We ran transition-state theory on RPBE with r2SCAN+rVV10's prefactor on a single Ir atom adsorbed at the B step edge (triangular microfacet) of Cu(111) (remark: the same calculation in r2SCAN+rVV10 missed its lab check on barriers; the adatom is metastable, as it's lower once it enters or rearranges the surface) and found that its jump rate per path over the step edge to the lower terrace at 25 °C is 0.0013 s⁻¹, its jump rate per path over the step edge to the lower terrace at 100 °C is 1.5 s⁻¹, its jump rate per path over the step edge to the lower terrace at 250 °C is 4300 s⁻¹ and its jump rate per path over the step edge to the lower terrace at 400 °C is 360000 s⁻¹. We ran transition-state theory on r2SCAN+rVV10 on an isolated Ir adatom at an Ta-alloyed A-type step edge on Ir(111) (Ta in alternate edge sites) (remark: this method missed its lab check on barriers; the added element's arrangement is assumed) and found that its jump rate per path over the step edge to the lower terrace at 25 °C is 210 s⁻¹, its jump rate per path over the step edge to the lower terrace at 100 °C is 22000 s⁻¹, its jump rate per path over the step edge to the lower terrace at 250 °C is 4.4e+06 s⁻¹ and its jump rate per path over the step edge to the lower terrace at 400 °C is 8.3e+07 s⁻¹.